Calculated properties

monoclinic Y2Sc2GeBiTe2 (P2/m, #10); LDA; density of states within about 0.4 eV of the Fermi level: 0.379 states/eV per atom
cubic ordered In0.75Ga0.25Se (Pm-3m, #221); optB88-vdW; density of states within about 0.4 eV of the Fermi level: 0.427 states/eV per atom; highest zone-centre vibration of the computed cell: 141.7 cm⁻¹
cubic Zn6W (Fm-3m, #225), Ag(Zn) defect, 1/24 substitution; HSE06; density of states within about 0.4 eV of the Fermi level: 0.471 states/eV per atom
hexagonal GaPd2Sr (P6_3/mmc, #194), neutral V(Sr) defect, periodic cell with 32 atoms; r2SCAN+SOC; density of states within about 0.4 eV of the Fermi level: 0.419 states/eV per atom
tetragonal IrMoV14 (P4/mmm, #123); HSE06; density of states within about 0.4 eV of the Fermi level: 1.056 states/eV per atom
CsCl-type CuPd, Hf(Cu) defect, 1/16 substitution; WC; density of states within about 0.4 eV of the Fermi level: 0.535 states/eV per atom
orthorhombic Sn3Ge2Si (Pmm2, #25), Al(Si) defect (site 1 of 2), 1/4 substitution; PBEsol; density of states within about 0.4 eV of the Fermi level: 0.190 states/eV per atom
rhombohedral ZnAgPt2Sc4 (R-3m, #166), neutral Sc(Pt) defect, periodic cell with 32 atoms; r2SCAN+SOC; density of states within about 0.4 eV of the Fermi level: 0.702 states/eV per atom
tetragonal Mo2YSi2C (P4/mmm, #123); r2SCAN; density of states within about 0.4 eV of the Fermi level: 0.493 states/eV per atom
BaRhF6 (R-3m), S substituting for F, 1 in 18; r2SCAN (remark: doubtful: the cells may differ in a second way, such as a distortion that only some of them made, so their differences needn't come from the stated change); density of states within about 0.4 eV of the Fermi level: 0.296 states/eV per atom; spin polarisation near the Fermi level: -38.00 %
rock-salt scandium nitride; PBEsol; density of states within about 0.4 eV of the Fermi level: 0.042 states/eV per atom; shear modulus (Hill average): 166.5 GPa; Young's modulus (Hill average): 396.8 GPa; elastic constant C11: 429.9 GPa; elastic constant C12: 106.3 GPa; elastic constant C44: 169.8 GPa
orthorhombic Al10CuPtW4 (Fmmm, #69), Ge(Al) defect (next to 6 Al, 1 Cu, 1 Pt and 4 W), 1/20 substitution; PBEsol; density of states within about 0.4 eV of the Fermi level: 0.314 states/eV per atom